Simulation summary

With r2SCAN, we obtain for La₆Si₁₁ (space group P2₁/c, monoclinic) a computed band gap of 0.00 eV.
With r²SCAN+rVV10, we obtain for C₄H₆AgN₃O₃S (space group P1̄, triclinic) an electron density of states mass of 2.4 m_e, an effective density of conduction states at 300 K of 9.1e+19 per cm³, a distance to the next conduction band of 0.58 eV, a hole mass of 14 m_e, a hole density of states mass of 15 m_e and an effective density of valence states at 300 K of 1.5e+21 per cm³.
Calculations on Sc2Ni3Pd3 (space group Pmmm) with r2SCAN yield a formation energy of -0.58 eV/atom.
Calculations on KNaHfS₃ (space group C2/m, monoclinic) with r2SCAN yield a nearest neighbours (Hf–S) of 2.56 Å, a nearest neighbours (Na–S) of 2.79 Å and a nearest neighbours (K–S) of 3.04 Å.
With r²SCAN+U shifted to the HSE06 gap, we obtain for FrMn₄O₈ (space group C2/m, monoclinic) a computed onset above band gap of 0.90 eV, an onset of direct absorption at 10 per μm of 2.99 eV, a direct absorption at 589 nm of 0.098 per μm and an efficiency of an ideal solar cell 0.5 μm thick by direct absorption of 10.0 %.
Calculations on GdNiBC (space group P4/nmm, tetragonal) with r2SCAN yield a magnetisation of 1.67 T and a spin polarisation at Fermi level of 30 %.
Calculations on C₄₈H₂₀Cl₄ (space group P1̄, triclinic) with r²SCAN+rVV10 yield an electron mass (at 12° from [110]) of 9.7 m_e, an electron mass (at 26° from the normal to the bc plane) of 12 m_e and an electron mass (at 4° from the normal to the ab plane) of 22 m_e.
Calculations on C₁₄H₁₃ClHgN₄O₃ (space group Cc, monoclinic) with r²SCAN+rVV10 yield a nearest neighbours (Hg–Cl) of 2.29 Å.
With r2SCAN, we obtain for MgCuAg₂ (space group I4̄m2, tetragonal) an interband ε2 (3 eV) of 9.7 and an interband ε2 (5 eV) of 3.3.
With r²SCAN+rVV10, we obtain for Sr₂MnTe₃ (space group Pnma, orthorhombic) an electron mass (along b) of 0.44 m_e, an electron mass (along a) of 1.1 m_e and an electron mass (along c) of 1.1 m_e.
Calculations on Sr₂GaAlSe₅ (space group Cmc2₁, orthorhombic) with r²SCAN+rVV10 yield a formation energy of -1.51 eV/atom.
With r2SCAN, we obtain for TiW (space group Pmma, orthorhombic) an elastic constant (C11) of 277 GPa, an elastic constant (C12) of 159 GPa, an elastic constant (C13) of 133 GPa, an elastic constant (C22) of 268 GPa, an elastic constant (C23) of 141 GPa and an elastic constant (C33) of 241 GPa.
Calculations on InCrI₆ (space group C2, monoclinic) with r²SCAN+U+rVV10 yield a nearest neighbours (Cr–I) of 2.75 Å and a nearest neighbours (In–I) of 2.90 Å.
With r²SCAN+rVV10, we obtain for Sb₂CNH₃F₁₄ (space group P2₁/m, monoclinic) a hole mass (along a) of 21 m_e and a hole mass (along b) of 31 m_e.
Calculations on Sc4IrGa3 (space group P4/mmm) with r2SCAN yield a colour CIELAB (L*) of 80, a colour CIELAB (a*) of 0.00, a colour CIELAB (b*) of 1 and a colour CIELAB (C*) of 1.
With r²SCAN+rVV10, we obtain for Cs₂PdH₂ (space group I4/mmm, tetragonal) a hole mass (in the ab plane) of 1.4 m_e and a hole mass (along c) of 40 m_e.
With r2SCAN, we obtain for ZrIrP (space group P6̄2m, hexagonal) a volume of 15.5 Å³/atom.
Calculations on SrLa₂InO (space group P4/mmm, tetragonal) with r²SCAN+rVV10 yield an elastic constant (C11) of 126 GPa, an elastic constant (C12) of 40.2 GPa, an elastic constant (C13) of 33.7 GPa, an elastic constant (C33) of 105 GPa, an elastic constant (C44) of 41.5 GPa and an elastic constant (C66) of 37.9 GPa.
With r2SCAN, we obtain for Sr₂AgGa₃Ge₄ (space group P4̄m2, tetragonal) an electrons per atom (filled shells, Ge 4s) of 1.4, a band centre from the Fermi level (filled shells, Ge 4s) of -8.55 eV, an electrons per atom (filled shells, Ge 4p) of 3.0 and a band centre from the Fermi level (filled shells, Ge 4p) of -3.22 eV.
Calculations on Y3Ni8Zn (space group R3m) with r2SCAN yield an electrons per atom (filled shells, Y 4d) of 2.5, a band centre from the Fermi level (filled shells, Y 4d) of -2.65 eV, an electrons per atom (filled shells, Ni 3d) of 8.9, a band centre from the Fermi level (filled shells, Ni 3d) of -1.86 eV, an electrons per atom (filled shells, Zn 3d) of 10 and a band centre from the Fermi level (filled shells, Zn 3d) of -7.39 eV.
With r2SCAN, we obtain for Y₂O(CN₂)₂ (space group C2/c, monoclinic) a mean Bader charge (Y) of 2.23 e, a mean Bader charge (C) of 1.72 e, a mean Bader charge (O) of -1.42 e and a mean Bader charge (N) of -1.62 e.
With r²SCAN+U+rVV10, we obtain for K₃CaMn₂Cl₉ (space group P3̄m1, trigonal) a hole mass (in the ab plane) of 4.9 m_e and a hole mass (along c) of 16 m_e.
With r2SCAN, we obtain for InGa2Al2 (space group C2/m) a states at the Fermi level of 0.32 per eV per atom.
Calculations on C₂₁H₁₀BrClMnNO₄ (space group P1̄, triclinic) with r²SCAN+rVV10 yield a computed band gap of 1.23 eV.
With r2SCAN, we obtain for Zr₃Pd₄P₄ (space group Pm, monoclinic) a nearest neighbours (Pd–P) of 2.39 Å and a nearest neighbours (Zr–P) of 2.58 Å.
With r²SCAN+rVV10, we obtain for C₂₄H₄₀CoN₂Si₂ (space group P1̄, triclinic) an electron density of states mass of 9.4 m_e, an effective density of conduction states at 300 K of 7.3e+20 per cm³, a distance to the next conduction band of its spin of 1.52 eV, a distance to the conduction bottom of the other spin of 0.54 eV, a hole mass of 41 m_e and a hole density of states mass of 8.7 m_e.
Calculations on V₃Cr₂Ga₂ (space group C2/m, monoclinic) with r2SCAN yield an electrons per atom (filled shells, Ga 4p) of 2.6 and a band centre from the Fermi level (filled shells, Ga 4p) of -3.04 eV.
With r2SCAN, we obtain for SrZnIn4 (space group Cmcm) an elastic constant (C44) of 6.1 GPa, an elastic constant (C55) of 28.4 GPa and an elastic constant (C66) of 15.0 GPa.
Calculations on Hf2TiCu4Si4 (space group Immm) with r2SCAN yield a states at Fermi level with spin-orbit coupling of 0.44 per eV per atom and a cohesive energy with spin-orbit coupling of 5.12 eV/atom.
Calculations on Li₂PtCl₄ (space group P4/mmm, tetragonal) with HSE06 yield a computed least direct gap of 2.72 eV, a computed band gap with spin-orbit coupling of 2.32 eV and a computed least direct gap with spin-orbit coupling of 2.65 eV.
With r2SCAN, we obtain for Rh₅Zn (space group C2/m, monoclinic) a shear modulus of 117 GPa, a Young's modulus of 304 GPa, a Poisson ratio of 0.30, a density of 11.7 g/cm³, a hydrostatic bulk modulus of 250 GPa and a universal anisotropy index of 0.38.
With r²SCAN+rVV10, we obtain for C₂₄H₁₆FeN₁₀Se₂ (space group P1̄, triclinic) a mean Bader charge (Fe) of 1.36 e, a mean Bader charge (C) of 0.24 e, a mean Bader charge (N) of -0.87 e, a mean Bader charge (H) of 0.10 e and a mean Bader charge (Se) of -0.04 e.